First-principles data

cubic calcium fluoride, nearest-neighbor Na(Ca)–F(i) pair by DFT-HSE06 (remark: shallow levels aren't counted) -> highest stable charge 1 e, lowest stable charge -2 e